First-principles data

Q: What does r2SCAN+rVV10, harmonic give for Rb₂CuNbTe₄ (space group Fddd, No. 70)?
A: The lowest optical phonon at Γ (negative if imaginary) by r2SCAN is 18 cm⁻¹, the highest phonon at Γ without the LO shift by r2SCAN is 266 cm⁻¹, the lowest phonon among the waves that double the cell (negative if imaginary) by r2SCAN is 5 cm⁻¹, the most imaginary phonon (negative, or 0 if there is none) by r2SCAN is 0 cm⁻¹, the top of the phonon spectrum by r2SCAN is 274 cm⁻¹ and the mean phonon frequency by r2SCAN is 105 cm⁻¹.

Q: What does r2SCAN, harmonic give for calcium polonide (CaPo) (space group Fm3̄m, No. 225)?
A: The lowest optical phonon at Γ (negative if imaginary) by r2SCAN is 143 cm⁻¹, the highest phonon at Γ without the LO shift by r2SCAN is 143 cm⁻¹, the lowest phonon among the waves that double the cell (negative if imaginary) by r2SCAN is 42 cm⁻¹, the most imaginary phonon (negative, or 0 if there is none) by r2SCAN is 0 cm⁻¹, the top of the phonon spectrum by r2SCAN is 210 cm⁻¹ and the mean phonon frequency by r2SCAN is 106 cm⁻¹.